Al₂Te₂BrI [P1] | rev-vdW-DF2 | cell volume per atom: 35.5 Å³/atom
Al₄SeS₃Cl₄ [P3m1] | HSE06+D3 | cell volume per atom: 24.6 Å³/atom
Rh₃Ga [Pm3̄m] | DFT (LDA) | cell volume per atom: 13.3 Å³/atom
AlGa₃Se₃S₂ [Cm] | MACE-MPA-0 (machine-learned potential) | cell volume per atom: 21.8 Å³/atom